Computed values

orthorhombic InPd₂ (space group Pnma), orientation-averaged, single crystal, diffuse surface scattering (p = 0) by RPBE + a Boltzmann size-effect model (remark: not checked against measurements; its bulk resistivity comes from a calculation that missed its lab check) -> square-wire resistivity at 295 K (5 nm wide) 50.7 μΩ cm, square-wire resistivity at 295 K (10 nm wide) 33.5 μΩ cm, square-wire resistivity at 295 K (20 nm wide) 24.7 μΩ cm, square-wire resistivity at 295 K (50 nm wide) 19.4 μΩ cm